bare W(110) surface, N atom (in C8H23N4Ti; bonded to 2 C and Ti, and to W of the surface; one of 3 alike) of reacted Ti(NMe2)4 (split into C8H23N4Ti (on W) and H (on W)), adsorbed at an areal density of 0.88/nm² / r²SCAN ΔSCF on r²SCAN+rVV10 geometries (remark: its lab check passed, but had no case like this; other products may be lower) / core-level N 1s binding energy (from the Fermi level, calibrated to one measured line) 398.83 eV
NH2/NH-terminated β-Si3N4(0001) with 6.0 NH2 nm⁻² and 6.0 NH nm⁻², surface N atom (bonded to 2 H and Si, and to Ga of the adsorbate; donating an H bond to N; level with the adsorbate-free surface's top heavy atom) beside the adsorbed product of the step N-GaMe2* + NH3 → N-GaMe(NH2)* + CH4 (earlier: GaMe3 binds at N-H and loses Me as CH4), adsorbed at an areal density of 0.67/nm² / PBEsol ΔSCF on r²SCAN+rVV10 geometries (remark: its lab check passed, but had no case like this; the product may have lower forms) / core-level N 1s binding energy (from the vacuum level of the adsorbate-free surface, calibrated to one measured line) 403.02 eV / core-level N 1s binding-energy shift (relative to the substrate's own line) 2.47 eV
surface of dried amorphous SiO2, with exposed Si atoms under strain and 1.4 free OH per square nanometre, N atom (in C4H13N2Si; bonded to 2 C and Si; one of 2 alike) of reacted SiH(NMe2)3 (split into C4H13N2Si (on O) and C2H6N (on Si)), adsorbed at an areal density of 0.69/nm² / PBEsol ΔSCF on r²SCAN+rVV10 geometries (remark: its lab check passed, but had no case like this; one small patch, and a learned potential made the glass; the surface is metastable, as it has a lower form; other products may be lower) / core-level N 1s binding energy (from the vacuum level of the adsorbate-free surface, calibrated to one measured line) 404.27 eV
Ru(0001), with a full layer of H in fcc hollows, N atom (in C8H25MoN4; bonded to 2 C and Mo; N-C 1.45 Å, N-Mo 1.97 Å; one of 2 alike) of reacted Mo(NMe2)4 (turned into C8H25MoN4 (with H from the slab, on Ru)), coverage 0.99 per nm² / r²SCAN ΔSCF on r²SCAN+rVV10 geometries (remark: its lab check passed, but had no case like this; other products may be lower) / core-level N 1s binding energy (from the Fermi level, calibrated to one measured line) 398.25 eV
bare monoclinic HfO2(-111), N atom (bonded to N) of intact adsorbed N2O, coverage 0.76 per nm² / PBEsol ΔSCF on r²SCAN+rVV10 geometries (remark: its lab check passed, but had no case like this; less sure, as electrons probably drifted into a level that the hole pulls down) / core-level N 1s binding energy (from the vacuum level of the adsorbate-free surface, calibrated to one measured line) 407.33 eV
(10-10) surface of AlN with one NH2 group bound to each outermost aluminum atom and one hydrogen atom to each outermost nitrogen atom, surface N atom (bonded to 2 H and Al, and to Al of the adsorbate; donating 2 H bonds to N; level with the adsorbate-free surface's top heavy atom) beside the adsorbed product of the step N-H* + AlMe3 → N-AlMe2* + CH4, adsorbed at an areal density of 1.08/nm² / HSE06 ΔSCF on r²SCAN+rVV10 geometries (remark: its lab check passed, but had no case like this; the product may have lower forms) / core-level N 1s binding energy (from the vacuum level of the adsorbate-free surface, calibrated to one measured line) 402.68 eV / core-level N 1s binding-energy shift (relative to the substrate's own line) 1.74 eV
bare Mo(110), N atom (bonded to 3 C, and to Mo of the surface) of intact adsorbed NMe3, coverage 0.89 per nm² / PBEsol ΔSCF on r²SCAN+rVV10 geometries (remark: its lab check passed, but had no case like this) / core-level N 1s binding energy (from the Fermi level, calibrated to one measured line) 400.46 eV
4H-SiC(0001):OH (all top Si atoms singly terminated), N atom (in C8H25HfN4; bonded to 2 C and Hf; accepting an H bond from O; one of 2 alike) of reacted Hf(NMe2)4 (turned into C8H25HfN4 (with H from the slab, on O)), adsorbed at an areal density of 1.02/nm² / r²SCAN ΔSCF on r²SCAN+rVV10 geometries (remark: its lab check passed, but had no case like this; an idealized termination; other products may be lower) / core-level N 1s binding energy (from the vacuum level of the adsorbate-free surface, calibrated to one measured line) 402.77 eV